DFT results

PBEsol ΔSCF on r²SCAN+rVV10 geometries run on amorphous SiO₂ with a surface Si-CH₃ density of 4.1 nm⁻², Cl atom (bonded to C of the surface) of reacted Cl2 (split into CH3Cl (with CH3 from the slab, with no bond to the surface) and Cl (on Si)), surface coverage 0.69 nm⁻² (remark: its lab check passed, but had no case like this; one small patch, and a learned potential made the glass; other products may be lower) finished: Cl 2p3/2 binding energy (referenced to the vacuum level of the adsorbate-free surface, calibrated to one measured line) = 205.04 eV
HISS run on an O vacancy near the interface of amorphous Al2O3 on amorphous InGa3Zn2O8, 1.9 Å into the amorphous Al2O3 from interface 2, total charge +1, reaction: H in the O vacancy → the vacancy + H on a nearby anion (remark: one path at one site in one model; not checked against measurements) finished: energy of reaction (final minus initial state) = 1.99 eV
r2SCAN meta-GGA run on amorphous phase of In-Ga-Zn-O with 2:1:1 cation stoichiometry, 99 O atoms, quenched structure 7, no defects (remark: such values missed their lab check; a learned potential made the glass) finished: average magnitude of the ¹⁷O quadrupole coupling constant C_Q over all O atoms = 3.77 MHz, average magnitude of C_Q(¹⁷O) for the 54 O atoms bonded to 3 metals = 4.74 MHz, average magnitude of C_Q(¹⁷O) for the 45 O atoms bonded to 4 metals = 2.62 MHz
harmonic transition-state theory on RPBE//rev-vdW-DF2 run on conversion of Mo(NH₂)Br* and H* to Mo(NH₂)* and HBr* on the mixed Mo–N termination of β-Mo₂N(001) (remark: the program warned about an electronic state; the saddle is only one stage's, and another may be higher; DFT didn't follow the whole path) finished: common logarithm of the rate constant of the forward reaction in s⁻¹ per site, at 200 °C and unit coverages = -14.6, common logarithm of the rate constant of the forward reaction in s⁻¹ per site, at 300 °C and unit coverages = -9.6, common logarithm of the rate constant of the forward reaction in s⁻¹ per site, at 400 °C and unit coverages = -6.0
ωB97M-V/SMD//B3LYP-D4 run on HF-mediated Si–O bond scission in the SiO₂ model cluster Si(OSiH₃)F₂-OSiH₃ in water, no further explicit waters, etchant at 1 mol/L, an alternative to the lowest path found, associative path (remark: this method missed its lab check) finished: overall free-energy barrier ΔG‡ (25 °C, largest climb from the reactants or any earlier minimum) = 108.1 kJ mol⁻¹
DFT (PBEsol) run on rutile-type OsO₂, structure optimized with r2SCAN finished: ballistic-limit conductance per cross-sectional area, current crossing the (001) plane = 0.477 ×10¹⁵ S/m², ballistic-limit conductance per cross-sectional area, current crossing the (100) plane = 0.492 ×10¹⁵ S/m², ballistic-limit conductance per cross-sectional area, current crossing the (110) plane = 0.513 ×10¹⁵ S/m², ballistic-limit conductance per cross-sectional area, current crossing the (101) plane = 0.487 ×10¹⁵ S/m², ballistic-limit conductance per cross-sectional area, current crossing the (111) plane = 0.483 ×10¹⁵ S/m²
r²SCAN on r²SCAN+rVV10 geometries run on a-SiN:H with 20 at.% H (Si₄₄N₆₂H₂₆ model), one Ar atom, diffusion bottleneck in one simulation cell, ring of 9 Si + 9 N, center 1.69 Å from the nearest unperturbed host atom, closest contact d(Ar–H) = 2.23 Å (remark: not checked against measurements; the glass is a bond-switching model) finished: permeation energy barrier ΔE_perm (top of the easiest pathway through the glass, with the free gas as zero) = 1.81 eV, Ea for diffusion (highest transition state on the easiest route through the glass vs. the most stable site) = 1.90 eV
HSE06 on r²SCAN geometries run on a-In-Ga-O (cation ratio In:Ga = 1:1), O atom (neighbours Ga at 1.87 Å (which has 5 O), In at 2.09 Å (6 O), In at 2.19 Å (4 O), In at 2.40 Å (6 O); 3.54 Å from the defect) at an O vacancy (charge +1; the missing O was bonded to 2 In and 1 Ga; nearest metals In at 2.0 Å, In at 3.0 Å, Ga at 3.1 Å, Ga at 3.2 Å and Ga at 3.3 Å) (remark: not checked against measurements; a learned potential made the glass; this form is never the stable one in HSE06) finished: oxygen-17 isotropic hyperfine coupling (HFC) = -74.6 MHz, principal ¹⁷O hyperfine coupling constant of smallest magnitude = -62.6 MHz, ¹⁷O HFC tensor principal value of intermediate magnitude = -62.8 MHz, largest-magnitude principal value of the ¹⁷O hyperfine tensor = -98.4 MHz
LAK on r²SCAN geometries run on reduced-density amorphous InGaZnO₄ (ρ = 4.75 g cm⁻³), In atom (bonded to 5 O; 2.55 Å from the defect) at interstitial H (charge -1; as a hydroxyl; nearest metals Ga at 2.3 Å, In at 2.6 Å, Zn at 3.0 Å, Ga at 3.1 Å and In at 3.1 Å) (remark: such values missed their lab check, which had only other elements; a learned potential made the glass; metals trap two of the electrons, and in HSE06 such forms are almost never as stable as charge +1) finished: ¹¹⁵In nuclear quadrupole coupling constant (C_Q) = -209 MHz
RPBE ΔSCF on r²SCAN+rVV10 geometries run on bare W(110), C atom (in CH3; bonded to 3 H, and to 3 W of the surface) of the adsorbed product of the step SiMe3* → SiMe2* + Me* (earlier: SiMe3(NMe2) dissociates at its bond to NMe2), coverage 0.88 per nm² (remark: its lab check passed, but had no case like this; the product may have lower forms) finished: EB(C 1s) (EF = 0, calibrated to one experimental line) = 284.58 eV
transition-state theory on optB88-vdW//r²SCAN+rVV10 run on bare Co(0001), reaction CoCp2 → C10H9Co* + H* (by C-H scission; CoCp2 = bis(cyclopentadienyl)cobalt) at a full inhibitor layer of aniline (bound by aniline → C6H6N* + ½ H2; 2.0 per nm²), less one molecule per cell,, 1.47 nm² cell, gas at 10 Pa (remark: not checked against measurements; an unconfirmed saddle; with estimated vibrations) finished: log10 of the surface reaction rate constant relative to the adsorbed state, k in s⁻¹, T = 250 °C = 9.0
transition-state theory on rev-vdW-DF2//r²SCAN+rVV10 run on bare amorphous HfO₂ surface, reaction MoO2Cl2 → MoO2Cl* + Cl*, surface cell area 1.19 nm², p = 10 Pa (remark: this method missed its lab check on sticking probabilities; no saddle was found; one patch of a glass that a learned potential made; the path is probably at a poor site) finished: log10(forward TOF / s⁻¹) at 250 °C, without the back reaction = 4.2
ωB97M-V/C-PCM//B3LYP-D4 run on the aqueous cleavage of the Si-Si bond of SiF-Si under the dimer of a nine-atom cage cut from Si(100) and capped with H (a cluster model of silicon) by F⁻, 3 further explicit waters, etchant at 1 mol/L, associative path (remark: this method missed its lab check; in ωB97M-V/SMD it lies below a neighboring minimum, so is no barrier from that side) finished: activation free energy from the separated reactants to the first transition state (Si–F bond formation) at 25 °C = 28.2 kJ mol⁻¹
harmonic transition-state theory on optB88-vdW//rev-vdW-DF2 run on MoCl₅* dissociation to MoCl₄* + Cl* on NH/Mo(110) with 5.3 NH species/nm², supercell area of 1.12 nm² (remark: the same calculation in rev-vdW-DF2 missed its lab check on clean surfaces' barriers; the layer rearranges into a higher form than its reference, and a lower one may exist; may be too fast, as any rise to the separated fragments isn't counted; further bonds break past the saddle) finished: log10 of the probability of reaction per impinging gas molecule at 300 °C, provided the layer does not block it = 0.0
rev-vdW-DF2 run on benzene adsorbed on bare Cu(111), adsorbed as the whole molecule, 1.14 per square nanometre (remark: the same calculation in r2SCAN+rVV10 missed its lab check) finished: ΔE_ads (negative means binding) = -0.57 eV
DFT-LDA run on perovskite SrTiO3 with 1 La for Sr and 1 Al for Ti in 4 formula units, lowest arrangement found, (001) film clamped to the lattice of SrRuO3, space group P1, pseudocubic axes a ≤ b (remark: the same calculation in r2SCAN+rVV10 missed its lab check; for one orientation of the dopants; the cell is polar, so this may be a frozen ferroelectric's response; r2SCAN+rVV10 missed a lab check of how strain shifts anatase's soft mode; omits the quantum motion that keeps real SrTiO3 non-polar) finished: wavenumber of the soft transverse optical phonon polarised along a = 61 cm^-1, soft-mode frequency ωs in the b direction = 37 cm^-1, soft phonon frequency for polarization along c = 194 cm^-1, soft-mode fraction of the ionic dielectric tensor component ε_ion,aa = 0.19, soft-mode fraction of the ionic dielectric tensor component ε_ion,bb = 0.16, soft-mode fraction of the ionic dielectric tensor component ε_ion,cc = 0.12
transition-state theory on rev-vdW-DF2//r²SCAN+rVV10 run on clean TiN (100) facet, reaction [C2H6N]* + RuCp2 → C5H5* + [C2H6N]Ru(C5H5) (RuCp2 = bis(cyclopentadienyl)ruthenium) at a full inhibitor layer of bis(dimethylamino)dimethylsilane (bound by SiMe2(NMe2)2 → SiC4H12N* + C2H6N*; 1.1 per nm²), less one molecule per cell,, surface cell area 1.78 nm², p = 10 Pa (remark: not checked against measurements; from a constrained structure, not a true saddle; the final products' energy is unknown; with estimated vibrations) finished: log₁₀ of the net reaction rate per surface site (s⁻¹) at 150 °C, side reactions ignored = -41.5, log₁₀ of the net reaction rate per surface site (s⁻¹) at 250 °C, side reactions ignored = -33.5, log₁₀ of the net reaction rate per surface site (s⁻¹) at 350 °C, side reactions ignored = -28.1
r2SCAN meta-GGA run on amorphous In-Ga-Zn oxide (In:Ga:Zn = 1:3:6), O atom (bonded to 4 Zn; 3.85 Å from the defect) at interstitial H (charge +1; as a hydroxyl; nearest metals Ga at 2.3 Å, Zn at 2.5 Å, In at 2.6 Å, In at 2.9 Å and Ga at 2.9 Å) (remark: not checked against measurements; a learned potential made the glass; without the cell's charged background, about 0.2 eV higher per unit of positive charge; with the core hole its sign may differ) finished: O 1s binding energy shift without final-state effects, relative to the O average in the defect-free film = -0.22 eV, defect-induced initial-state shift in the O 1s binding energy of the same atom = -0.07 eV
B2GP-PLYP-D3(BJ)//ωB97X-D3(BJ) run on gaseous TiOI, name: iodooxotitanium (remark: not checked against measurements) finished: vertical IP = 8.01 eV, AIE = 7.62 eV, electron affinity (adiabatic) = 1.53 eV
CCSD(T)//ωB97X-D3(BJ) run on gas-phase dissociative electron attachment e⁻ + GaH(OEt) → Ga(OEt) + H⁻ (remark: not checked against measurements) finished: thermochemical threshold at 0 K = 0.30 eV
LAK on r²SCAN geometries run on a-In-Zn-O (cation ratio In:Zn = 1:1), H atom (neighbours In at 1.96 Å (which has 5 O), In at 2.01 Å (5 O), In at 2.39 Å (5 O); nearest O at 2.57 and 2.76 Å) at an O vacancy holding two H (charge +2; as one H on metal and a hydroxyl; the missing O was bonded to 4 In; nearest metals In at 2.0 Å, In at 2.1 Å, In at 2.4 Å, In at 2.6 Å and In at 3.5 Å) (remark: such values missed their lab check, which had only other elements; a learned potential made the glass) finished: electric quadrupole coupling constant C_Q of the ²H nucleus = 0.047 MHz, quadrupolar asymmetry = 0.34
HSEsol run on Cu2O (Pn-3m), vacancy of Cu next to a vacancy of Cu, in its lowest form at each charge (remark: the supercell may bias an open shell's anisotropy; not checked against measurements) finished: lowest (most negative or least positive) strain derivative of the formation energy among defect orientations, (001) biaxial tension, q = 0 = 28 meV/%, max. slope of formation energy vs. (001) biaxial tensile strain across orientational variants of the defect, charge 0 = 45 meV/%, strain derivative of the defect formation energy for uniaxial stress along [110] (tensile strain positive), charge state 0, minimum over defect orientations = -3 meV/%, maximum ∂E_form/∂ε over orientations, uniaxial tension along [110] with lateral relaxation, charge state 0 = 30 meV/%
DFT (PBEsol) run on pseudomorphic Cu on graphene (remark: the same calculation in r2SCAN+rVV10 missed its lab check on wetting) finished: energy per atom to add ML 1, referenced to strain-free bulk metal (negative if wetting) = 0.91 eV, ΔE per atom for adding monolayer 2 from unstrained bulk metal = 0.17 eV, ΔE per atom for adding monolayer 3 from unstrained bulk metal = 0.00 eV, surface energy change Δγ at 1 ML, with the film metal referenced to its bulk = 2.79 J/m², mean adatom binding energy in the first ML, gas-phase atom reference (positive = bound) = 3.16 eV
B2GP-PLYP-D3(BJ)//ωB97X-D3(BJ) run on gaseous RuF2Cl, name: chlorodifluororuthenium (remark: not checked against measurements; a ground state's spin is unsure) finished: AIE = 10.16 eV
PBEsol on r²SCAN geometries run on tantalum silicide TaSi₂ (P6₂22), vacancy-assisted copper migration, substitutional on the Si site, paired with V_Si (remark: not checked against measurements) finished: vacancy–solute binding energy, positive for attraction = -0.11 eV
ωB97X-D3(BJ) run on abstraction reaction MoO₂F₂ + CH₃ → MoO₂F + CH₃F in the gas phase finished: doublet TS entropy relative to isolated reactants (T = 298 K, p = 1 bar) = -127.7 J/(mol K), vibrational zero-point component of Δ‡H on the doublet PES referenced to the separated reactants = 10.9 kJ mol⁻¹
r²SCAN with a full core hole run on amorphous In-Ga-Zn oxide (In:Ga:Zn = 4:2:3), O atom (of a hydroxyl; neighbours Zn at 2.02 Å (which has 4 O), In at 2.29 Å (6 O), Zn at 2.32 Å (5 O); H at 0.970 Å; 0.97 Å from the defect) at interstitial H (charge +1; as a hydroxyl; nearest metals Zn at 2.3 Å, Zn at 2.6 Å, Zn at 2.7 Å, In at 2.8 Å and In at 2.8 Å), 1 eV broadening, energy scale calibrated to ZnO's measured peak (remark: not checked against measurements; a learned potential made the glass) finished: σ_peak (O K-edge absorption, 1st of 3 peaks) = 1.37 Mb, O K-edge absorption cross section at the 2nd of 3 peaks = 0.74 Mb, σ_abs at the 3rd of 3 O K-edge peaks = 0.48 Mb
r²SCAN-D4//ωB97X-D3(BJ) run on GeFCl₂ + H⁻ channel of DEA to gaseous GeHFCl₂ (remark: not checked against measurements) finished: thermochemical threshold at 0 K = 2.57 eV
ωB97M-V//ωB97X-D3(BJ) run on electron-induced dipolar dissociation (DD) of an isolated Li(O₂CH) molecule into Li⁺ and [O₂CH]⁻ (remark: not checked against measurements) finished: thermochemical threshold at 0 K = 7.25 eV
r2SCAN meta-GGA run on O dangling bond (backed by one Si) with Cl in place of the O near the interface of SiO2 on the polar faces of 4H-SiC, 3.3 Å from interface 1 on the amorphous SiO₂ side, Si-face (0001) 4H-SiC/SiO₂ interface (remark: one site in one model; shallow levels aren't counted) finished: lowest-energy charge state throughout the 4H-SiC gap = 0.00 e
DFT (PBEsol) run on tetragonal rutile SnO₂, interstitial manganese (Mnᵢ), at the global minimum of its migration energy profile (remark: the supercell may bias an open shell's anisotropy; not checked against measurements) finished: lowest principal elastic dipole moment at charge +3 and EF = Ev (positive sign: defect expands the lattice) = 7.8 eV, middle eigenvalue of the elastic dipole tensor, charge state +3, EF at the valence band maximum (positive for lattice expansion) = 9.1 eV, highest principal component of the elastic dipole tensor, P_max (charge state +3, Fermi level at the valence band maximum, positive for expansion of the host) = 16.2 eV
r²SCAN-D4/SMD//B3LYP-D4 run on rupture of the Si–N linkage upon HF₂⁻ attack on Si(NH₂)₂(OH)–N(SiH₃)₂ (a molecular model of silicon nitride) in aqueous media, with 3 extra explicit water molecules and 1 M etchant, via an associative route (remark: this method missed its lab check) finished: Gibbs free energy of the fourth transition state (Si-N bond cleavage) relative to the separated reactants at 25 °C = 31.5 kJ mol⁻¹, Gibbs free energy of the product complex relative to the separated reactants at 25 °C = -59.5 kJ mol⁻¹